DFT results

[PET-OMat-S (machine-learned potential)] SnGeRhVTe6, nanosheet (remark: doubtful: the cell and its end members may not have kept one structure): energy of mixing from Ge2RhVTe6 and Sn2RhVTe6 as such sheets = 4.109 meV/atom